First-principles data

C2Hf3O (space group C2/m), hydrogen interstitial | r2SCAN | binding energy E_b of one inserted H atom: -0.46 eV | lattice volume expansion due to a single hydrogen interstitial: 3.5 Å^3 | M_tot(host cell + one H atom) − M_tot(host cell): 0.00 μB